Calculated properties

the reaction MoCl5* → MoCl4* + Cl* on Mo(321) precovered with 5.4 Al per nm² (1.11 nm² cell) was studied in r2SCAN+rVV10//rev-vdW-DF2 (remark: the same calculation in rev-vdW-DF2 missed its lab check on clean surfaces' barriers; it may split as it lands; the top lies below the separated reactants or products), where its activation energy from the adsorbed reactant equals -0.08 eV.

Within r2SCAN ΔSCF on r2SCAN+rVV10 geometries, a Zr atom (bonded to 4 Cl, and to 2 N of the surface) of intact adsorbed ZrCl4 on amorphous Si2N2O with 1.7 NH2, 3.4 OH and 3.4 NH per nm² (coverage 0.85 per nm²) (remark: not checked against measurements; one small patch, and a learned potential made the glass; the surface is metastable, as it has a lower form; less sure for a transition metal in a compound) is found to have a Zr 3d5/2 core-level shift with respect to Zr bound to 4 Cl atoms in gaseous ZrCl$_4$ of -1.92 eV, an initial-state Zr 3d5/2 chemical shift referenced to Zr bonded to 4 Cl atoms in the free ZrCl$_4$ molecule of -0.94 eV and a screening term in ΔE$_B$(Zr 3d5/2) relative to Zr bound to 4 Cl in ZrCl$_4$(g) of -0.98 eV.

Within r2SCAN+rVV10, a w-Al$_{0.67}$Sc$_{0.33}$N(0001) capacitor (Pt(111) electrodes, shorted, V = 0) (8 cation planes thick, ordered alloy with zigzag chains of the rarer cation, fcc Pt strained to fit the film, abrupt single-domain model, polarized from bottom to top, with one added H atom in the layer of cation plane 7 from the bottom, one per 55 Å², neutral cell) (remark: not checked against measurements) is found to have an added-H formation energy with H$_2$ at 0 K as reference, no corrections of 0.22 eV, a defect-induced Bader electron gain of the bottom electrode's own atoms of 0.06, a defect-induced Bader electron gain of the top electrode's own atoms of 0.34 and a Bader charge of the added H of 0.36 e.

Within r2SCAN+rVV10, a free-standing (100) film of 6 cation layers cut from antipolar orthorhombic (Pbca) ZrO2 (indexed on a 10.1 × 5.3 × 5.1 Å cell, with 1 × (O replaced by 2 F) on each face per 27 Å² cell) (remark: not checked against measurements; the bare film is only metastable) is found to have a reaction energy ΔE$_r$ of the pristine film with HF, releasing H$_2$O, per O replaced by 2 F (negative if favourable) of -2.661 eV and an ionization energy shift with respect to the bare film (referenced to the bulk band edge, average of both faces) of 1.23 eV.

the Ir(100) surface carrying 10.2 adsorbed bromine atoms per nm², with no termination before adsorption (simulation cell with a 1.18 nm² cross-section parallel to the surface) was studied in r2SCAN+rVV10, where its mean net atomic charge (Bader) before modification, surface Ir that gains 1 added Br neighbors equals -0.06 e, its average Bader charge on surface Ir atoms with 1 added Br, after surface modification equals 0.12 e, its pre-modification average Ir–Ir back-bond distance (bonds that remain unbroken) at surface Ir sites that bind 1 added Br equals 2.673 angstrom and its ⟨d(Ir–Ir)⟩ of the intact back bonds after modification for surface Ir bonded to 1 of the added Br atoms equals 2.686 angstrom.

Within DFT-r2SCAN, B substituted at the Cu position in non-crystalline Cu$_{50}$Ta$_{50}$ (average over sites) (remark: this method missed its lab check; a learned potential made the glass; only 1 site gave a value; sites were chosen for an easy hop of the host's atom) is found to have a relative activation energy for vacancy hopping vs Cu (barrier difference less binding) of -0.20 eV.

Within LAK on r2SCAN geometries, an O atom (bonded to 2 Ga and 1 Zn; 3.13 Å from the defect) (the higher in coupling of 2 such) at an O vacancy holding two H (charge +2; as one H on metal and a hydroxyl; the missing O was bonded to 2 Ga and 2 Zn; nearest metals Ga at 1.9 Å, Zn at 1.9 Å, Ga at 2.4 Å, Zn at 2.5 Å and Zn at 3.3 Å) in amorphous gallium zinc oxide with an atomic Ga:Zn ratio of 2:1 (remark: such values missed their lab check; a learned potential made the glass) is found to have a C_Q(¹⁷O) of 4.63 MHz.

An O atom (neighbours Ga at 1.90 Å (which has 4 O), In at 2.10 Å (5 O), In at 2.21 Å (5 O)) in amorphous In-Ga oxide (In:Ga = 2:1) (defect-free, quenched sample 3, 1 eV broadening, energy scale calibrated to ZnO's measured peak) was studied in LAK with a full core hole on r2SCAN geometries (remark: not checked against measurements; a learned potential made the glass), where its O K-edge absorption intensity at the top of peak 1 of 2 (as a cross section) equals 0.92 Mb and its peak absorption cross section at the oxygen K edge (2nd peak out of 2) equals 0.79 Mb.

Within PBEsol on HSE06 geometries, B on Al's site next to Sc on Al's site in wurtzite AlN (P63mc) (charge -1, spin 1/2, about C1 symmetry, nucleus: Al with 4 N at 1.90 to 1.94 Å, 2.84 Å from the atom with the most spin) is found to have a quadrupole coupling constant C$_Q$(²⁷Al) of -2.03 MHz and a spin-up minus spin-down electron count in the atom's Voronoi cell of 0.099 electrons.

Within DFT-r2SCAN, near-interfacial V_O defect with one N atom added, a-SiO$_2$ on a-InGaZnO$_4$ (a-InGaZnO$_4$ side of interface 2, d = 2.2 Å) (remark: one site in one model; the defect moves or rebonds away from this site; an unsure charge correction; a lower structure may be missing; not checked against measurements) is found to have a nitrogen binding energy (positive when bound, relative to the free atom) for E$_F$ at the bottom of the conduction band of amorphous InGaZnO$_4$ of 4.24 eV.

Be on Ga's site next to a vacancy of Ga in wurtzite GaN (P63mc) (net spin 2 μB at charge +2 and 1 μB at charge +1) was studied in DD-r2SCAN (remark: the same atoms are lower as another defect; such values missed their lab check), where its E(q = +2, R$_{eq}$ of q = +1) − E(q = +2, R$_{eq}$ of q = +2) equals 0.71 eV, its Huang–Rhys factor in charge state +2, starting from the geometry of charge state +1 equals 18, its energy of the effective phonon mode at charge +2, 1D configuration coordinate for the +2/+1 transition equals 35 meV, its E(q = +1, R$_{eq}$ of q = +2) − E(q = +1, R$_{eq}$ of q = +1) equals 0.72 eV, its Huang–Rhys factor in charge state +1, starting from the geometry of charge state +2 equals 18 and its energy of the effective phonon mode at charge +1, 1D configuration coordinate for the +2/+1 transition equals 36 meV.

Within RPBE ΔSCF on r2SCAN+rVV10 geometries, a C atom (in C3H8N; bonded to 3 H and C) of reacted Ti(NEtMe)4 (split into C9H24N3Ti (on Si and Ti) and C3H8N (on Ti)) on pristine C54 TiSi$_2$(001) (adsorption density 0.64 nm⁻²) (remark: not checked against measurements; the thin slab distorts; the surface is metastable, as it has a lower form; other products may be lower) is found to have a core-level C 1s binding-energy shift (relative to C bonded to 3 H and C in gaseous Ti(NEtMe)4, after adding the adsorbate-free surface's work function) of -1.38 eV.